DFT results

crystal	space group	system	expt.	method	remark	WF [eV]
silver(0001)	R-3m, No. 166	t_film = 4.7 Å	Ag (Fm-3m): work function 4.74 eV	DFT (PBEsol)	doubtful	4.6
GeBiSbTe4	R3m	sheet, 2 layers	-	rev-vdW-DF2	doubtful	4.5
Ta2NbC3(001)	Immm, No. 71	t_film = 9.5 Å	-	MS2	-	4.1
Fe2Ni3	-	thin (100)-oriented layer, ~7 Å thick ({211} of the parent cubic lattice), outermost Fe replaced by Pd	-	DFT (PBE)	-	4.7